LAK ΔSCF on r2SCAN geometries run on amorphous InGaZnO4 of low density (4.75 g/cm³), Ga atom (with a share of the trapped electrons; neighbours O at 1.87, 1.89 and 1.94 Å; nearest metal In at 2.95 Å; 1.7 Å from the defect) at an O vacancy (charge 0; the missing O was bonded to 1 In, 1 Ga and 1 Zn; nearest metals In at 1.7 Å, Ga at 1.7 Å, Zn at 2.4 Å, Ga at 3.0 Å and Zn at 3.7 Å) (remark: not checked against measurements; a learned potential made the glass) finished: core-electron binding energy shift ΔCEBE of Ga 2p from the Ga mean in the defect-free film = -0.14 eV